Calculated properties

Calculations on B on Si's site with added H near the interface of pseudomorphic Si0.75Ge0.25 on Si(001) (3.4 Å into the Si from interface 1) with DFT-HSE06 (remark: one site in one model; the passivant doesn't stay bonded at the defect; this method missed its lab check) yield an a_iso (1H, atom with the most spin, q = -1) of 517.8 MHz.
With rev-vdW-DF2, we obtain for CH2 on (CH3)3CN/Mo(110) at a precoverage of 2.9 (CH3)3CN/nm² (1.75 nm² cell) (remark: this method missed its lab check on clean surfaces) an E_form using CH4 gas and H2 gas as references of 0.37 eV.